formula  symmetry  case  functional  remark  γ_surf [J/m^2]
Ge1 N4 Si2 (010)  P2_1/m, no. 11  4.5 Å film  MACE-MPA-0 (machine-learned potential)  -  2.26
Ga2 Li1 Pd1 (110)  Fm-3m, no. 225  6.6 Å film  rev-vdW-DF2  doubtful: it includes the strain energy of another functional's geometry  0.91